DFT results

monoclinic InGaS2Se in Cm, no. 8, (001) plane strained biaxially by +1.5%
functional: MACE-MPA-0 (machine-learned potential)
E_strained − E_unstrained: 1.958 meV atom⁻¹
average in-plane stress (tensile positive): 0.784 GPa